First-principles data

| Formula | Symmetry | Case | Method | Result |
|---|---|---|---|---|
| Rh5Ru | C2/m, No. 12 | (100) slab, 22.7 Å thick layer | PBEsol | average nearest-neighbor distance 2.633 Å; z_max − z_min of the slab's atomic positions 20.61 Å; shortest nearest-neighbor distance 2.594 Å |
| VZn3 | Pm-3m, No. 221 | indium replacing zinc (In_Zn), 1-in-24 replacement | r2SCAN | density of states N(E) averaged over approximately EF ± 0.4 eV 0.461 states/eV per atom |
| silicon nitride | - | (0001) surface slab, thickness ≈ 7 Å | HSE06@PBE | calculated band gap 3.34 eV |
| AgCuNi4Te8 | F-43m, No. 216 | - | MACE-MPA-0 (machine-learned potential) | bulk modulus K 60 GPa |